r2SCAN meta-GGA predicts that V_O⁰ in barium metatantalate (BaTa2O6) (P-31m, No. 162) (at the O-rich extreme) has a formation energy of 6.2 eV. DD-RSH-CAM predicts that Zr_Cd in cadmoselite (cadmium selenide) (remark: further charges may be stable) has an emission width at 300 K (hole capture at charge +1) of 0.34 eV. HSE06 hybrid DFT predicts that Sn on Ga's site next to Ti on Ga's site in β-Ga2O3 (C2/m) has a binding energy (positive if they attract) (Sn_Ga(+1) + Ti_Ga(+1) → Sn_Ga–Ti_Ga(+2)) of -0.38 eV and a binding energy (positive if they attract) (Sn_Ga(+1) + Ti_Ga(0) → Sn_Ga–Ti_Ga(+1)) of 0.01 eV. HSE06 hybrid DFT predicts that Li_Sr in Sr3Ga4O9 (P-1, No. 2) (2i Wyckoff site with reduced coordinates (0.06, 0.05, 0.19)) has a zero phonon line (electron capture at charge 0) of 3.51 eV, a relaxation energy (electron capture at charge 0) of 1.28 eV, a mean phonon energy (electron capture at charge 0) of 49 meV, a lower bound on the Huang Rhys factor (electron capture at charge 0) of 26.1, a classical barrier to nonradiative capture (electron capture at charge 0) of 0.97 eV and an emission peak if radiative (electron capture at charge 0) of 2.23 eV. r2SCAN meta-GGA predicts that a (0001) slab of CaPt5 (P6/mmm, No. 191) (outermost layer 3 Pt, subsurface CaPt2 and, on the other side, outermost layer CaPt2, subsurface 3 Pt) has a mean surface energy of 1.87 J/m² and a mean tensile surface stress averaged over directions of 2.0 N/m. r2SCAN with HSE06 band edges predicts that Y_i in Y3BiO3 (C2/m, No. 12) has a unpaired electrons (charge 0) of 1, a unpaired electrons (charge -1) of 2 and a unpaired electrons (charge -2) of 1. r2SCAN meta-GGA gives barium dissolved at low concentration in B2 cobalt aluminide (Pm-3m, No. 221) (remark: it replaces Al; with a chemical potential of -1.07 eV for the replaced atom) a heat of solution from its element of 7.12 eV. r2SCAN with HSE06 band edges predicts that Y5ScN6 (C2/m, No. 12) has a p type limit above valence band of 0.21 eV and a n type limit below conduction band of -2.24 eV. HSE06 hybrid DFT gives a (110) slab of In3(PO4)2 (I-43d, No. 220) (outermost layer a half layer of O, subsurface O (out of PO3), a half layer of In2P2O4, PO2 (out of PO3), a half layer of O and In4O2, from the bulk band edges) an electron affinity of 3.6 eV. r2SCAN meta-GGA gives Ni2Ta9S6 (P-62m, No. 189) a volume of 18 Å³/atom. HSE06 hybrid DFT gives a (101) slab of tetragonal gadolinium niobate (outermost layer GdO, subsurface O, from the bulk band edges) an electron affinity of 1.0 eV. r2SCAN meta-GGA predicts that a (100) slab of silver(I) tetrafluoroborate (AgBF4) (Pnma, No. 62) (outermost layer F, subsurface 2 F (out of 3 F), B, F (out of 3 F), Ag and F) has a surface energy of 0.4 J/m2. r2SCAN with HSE06 band edges gives O_i in ordered Hf0.5Zr0.5O2 (Cmmm, No. 65) a transition level above valence band (0/-2) of 2.11 eV and a transition level below conduction band (0/-2) of 3.19 eV. r2SCAN+rVV10 with HSE06 band edges gives F_Te in AgHg2AlTe4 (I-42m, No. 121) a transition level above valence band (+1/-1) of 0.55 eV and a transition level below conduction band (+1/-1) of 0.42 eV. r2SCAN on a learned potential's paths predicts that vacancy-mediated tin self-diffusion in TiSnSb (Fddd, No. 70) (path: the easiest) has a migration barrier of 0.61 eV. r2SCAN+rVV10 gives the (01-12) surface of Ba3AgUS6 (R-3c) (ending in half a plane of BaAg over S) an outer atoms move out from slab middle (Ba) of -0.16 Å and an outer atoms move out from slab middle (Ag) of 0.13 Å.